monoclinic Zn₄Rh₄MgLi₃ (space group Cm)
functional: r²SCAN
mean Mg–neighbor distance (14 nearest neighbors): 2.789 Å
mean Li–neighbor distance (14 nearest neighbors): 2.782 Å